crystal  system  functional  remark  minimum bond distance r_min(O–Pt) [Å]  length of the longest oxygen–platinum bond [Å]  interatomic distance of the O-Ru bond (substrate to adsorbate) [Å]
Pt(111), with a quarter layer of O in fcc hollows (2×2)  surface O atom (bonded to 2 Pt, and to Ru of the adsorbate; 0.3 Å above the adsorbate-free surface's top heavy atom) beside the adsorbed product of the step Ru(dmbd)(CO)3 → Ru(dmbd)(CO)2* + CO* (dmbd = 2,3-dimethylbutadiene), coverage 0.94 per nm²  r²SCAN+rVV10  the program warned about the relaxation's electronic state; the product may have lower forms  2.02  2.03  2.10